First-principles data

We ran r2SCAN on Cd2ClF3 (space group Cmcm) and found that its hole effective mass along [001] is 1.7 m_e, its hole effective mass along the a axis is 2.5 m_e and its b-axis hole effective mass is 5.0 m_e.